{"compound": "SnGe4O9", "space_group": "C2", "system": "Cu_i⁰ center, 28-atom supercell, elemental reference states", "method": "r2SCAN meta-GGA", "formation energy [eV]": 1.85}
{"compound": "ScTi2Ru3", "space_group": "P4/mmm", "system": "V_Sc⁰ center, 54-atom supercell, elemental reference states", "method": "HSE06 hybrid DFT", "remark": "doubtful: it includes the strain energy of another functional's geometry", "formation energy [eV]": 5.17}
{"compound": "In2Al2N3P", "space_group": "P3m1", "system": "V_Al⁰ center (site 1 of 2), 32-atom supercell, elemental reference states", "method": "HSE06 hybrid DFT", "remark": "doubtful: it includes the strain energy of another functional's geometry", "formation energy [eV]": 5.13}
{"compound": "CsLaPbF6", "space_group": "P3", "system": "Li_i⁰ center, 27-atom supercell, elemental reference states", "method": "AM05", "remark": "doubtful: it includes the strain energy of another functional's geometry", "formation energy [eV]": 0.10}
{"compound": "CoPtNi3Al3", "space_group": "Pm", "system": "Al_Ni⁰ center (site 2 of 3), 24-atom supercell, elemental reference states", "method": "OFR2", "remark": "doubtful: it includes the strain energy of another functional's geometry", "formation energy [eV]": 0.16}
{"compound": "MgTe", "space_group": "R-3m", "system": "F_i⁰ center, 28-atom cell, Mg-rich growth conditions", "method": "DFT-LDA", "remark": "doubtful: it includes the strain energy of another functional's geometry", "formation energy [eV]": -2.97}
{"compound": "HfTa5W6", "space_group": "C2/m", "system": "N_i⁰ center, 24-atom supercell, elemental reference states", "method": "GGA-PBEsol", "formation energy [eV]": -2.17}
{"compound": "Ag9BS6", "space_group": "P1", "system": "B_S⁰ center (site 3 of 6), 32-atom supercell, elemental reference states", "method": "GGA-PBEsol", "formation energy [eV]": 2.41}
{"compound": "TiPt4Ni3Si8", "space_group": "Pm", "system": "Ti_Ni⁰ center (site 2 of 3), 32-atom supercell, elemental reference states", "method": "AM05", "remark": "doubtful: it includes the strain energy of another functional's geometry", "formation energy [eV]": 0.04}
{"compound": "Na2AcBiSe4", "space_group": "P2/m", "system": "neutral O interstitial, 32-atom cell, from the pure elements", "method": "r2SCAN meta-GGA", "formation energy [eV]": -0.95}
{"compound": "PbHgZn2Te4", "space_group": "Pmm2", "system": "neutral Te interstitial, 32-atom cell, from the pure elements", "method": "GGA-PBEsol", "remark": "doubtful: a reported test of magnetic order or of stability may not show what is said of it", "formation energy [eV]": 0.45}
{"compound": "AuO", "space_group": "C2/c", "system": "neutral Au vacancy (next to 4 O), 32-atom cell, O-rich", "method": "MACE-MPA-0 (machine-learned potential)", "formation energy [eV]": 1.21}
{"compound": "Rb3PtO4", "space_group": "I4/mmm", "system": "Rb_i⁰ center, 32-atom supercell, elemental reference states", "method": "BEEF-vdW", "remark": "doubtful: it includes the strain energy of another functional's geometry", "formation energy [eV]": 1.02}
{"compound": "CdZn5O6", "space_group": "Cm", "system": "V_Zn⁰ center (site 2 of 5), 24-atom supercell, elemental reference states", "method": "PBEsol+D3(BJ)", "remark": "doubtful: it includes the strain energy of another functional's geometry", "formation energy [eV]": 5.89}
{"compound": "Ba3LaTi4O12", "space_group": "P4/mmm", "system": "V_O⁰ center (site 1 of 3), 40-atom supercell, elemental reference states", "method": "r2SCAN meta-GGA", "remark": "doubtful: it includes the strain energy of another functional's geometry", "formation energy [eV]": 6.33}
{"compound": "Zr4C3P", "space_group": "R-3m", "system": "neutral N interstitial, 32-atom cell, from the pure elements", "method": "vdW-DF3-opt1", "remark": "doubtful: it includes the strain energy of another functional's geometry", "formation energy [eV]": 1.35}
{"compound": "W2CrSe4Te2", "space_group": "P3m1", "system": "V_Se⁰ center (site 3 of 4), 36-atom supercell, elemental reference states", "method": "optB88-vdW", "remark": "doubtful: it includes the strain energy of another functional's geometry", "formation energy [eV]": 3.55}
{"compound": "Mg3PdGa2Al3", "space_group": "P31m", "system": "neutral Mg vacancy, 27-atom cell, from the pure elements", "method": "HSE06 hybrid DFT", "remark": "doubtful: it includes the strain energy of another functional's geometry", "formation energy [eV]": 1.44}
{"compound": "SrBeAsH", "space_group": "P4/nmm", "system": "neutral O interstitial, 32-atom cell, from the pure elements", "method": "GGA-PBEsol", "formation energy [eV]": -3.50}
{"compound": "CaPd6Cu6", "space_group": "C2/m", "system": "neutral Pd vacancy (site 2 of 3), 26-atom cell, from the pure elements", "method": "r2SCAN meta-GGA", "formation energy [eV]": 1.44}
{"compound": "Ta2NbWS8", "space_group": "P-6m2", "system": "neutral S vacancy (site 3 of 4), 36-atom cell, from the pure elements", "method": "r²SCAN+D3(BJ)", "formation energy [eV]": 3.04}
{"compound": "Ti3FePd12", "space_group": "P-6m2", "system": "B_i⁰ center, 48-atom supercell, elemental reference states", "method": "GGA-PBEsol", "formation energy [eV]": 0.23}
{"compound": "LaRuRhAs2", "space_group": "I-4m2", "system": "V_La⁰ center, 25-atom supercell, elemental reference states", "method": "r²SCAN+D3(BJ)", "formation energy [eV]": 3.70}
{"compound": "Zr3FeAl3Si2", "space_group": "P31m", "system": "V_Si⁰ center, 27-atom supercell, elemental reference states", "method": "r2SCAN meta-GGA", "formation energy [eV]": 2.41}
{"compound": "Ni3GeSe4", "space_group": "I-42m", "system": "neutral Se interstitial, 32-atom cell, from the pure elements", "method": "GGA-PBEsol", "remark": "doubtful: the cells may differ in a second way, such as a distortion that only some of them made, so their differences needn't come from the stated change", "formation energy [eV]": 0.44}
{"compound": "Ca2Rh3AlSi4", "space_group": "P-4m2", "system": "V_Ca⁰ center, 30-atom supercell, elemental reference states", "method": "r²SCAN+SOC", "remark": "doubtful: it includes the strain energy of another functional's geometry", "formation energy [eV]": 3.57}
{"compound": "MgCdZn6O8", "space_group": "P3m1", "system": "Mg_Zn⁰ center (site 1 of 2), 32-atom supercell, elemental reference states", "method": "HSE06 hybrid DFT", "remark": "doubtful: it includes the strain energy of another functional's geometry", "formation energy [eV]": -2.35}
{"compound": "Ti3Cu", "space_group": "Pm-3n", "system": "B_i⁰ center, 32-atom cell, Ti-rich growth conditions", "method": "r2SCAN meta-GGA", "formation energy [eV]": 0.71}
{"compound": "Na4TcO5", "space_group": "I4", "system": "V_Na⁰ center, 30-atom supercell, elemental reference states", "method": "MACE-MPA-0 (machine-learned potential)", "formation energy [eV]": 1.73}
{"compound": "LiZrCoGe", "space_group": "F-43m", "system": "Ge_Li⁰ center, 32-atom supercell, elemental reference states", "method": "r2SCAN meta-GGA", "formation energy [eV]": 3.11}
{"compound": "Be4CoAl", "space_group": "F-43m", "system": "V_Co⁰ center, 48-atom supercell, elemental reference states", "method": "GGA-PBEsol", "formation energy [eV]": 4.24}
{"compound": "Sc3In3Ga2N8", "space_group": "C2/m", "system": "V_In⁰ center (site 2 of 2), 48-atom supercell, elemental reference states", "method": "r2SCAN meta-GGA", "formation energy [eV]": 4.33}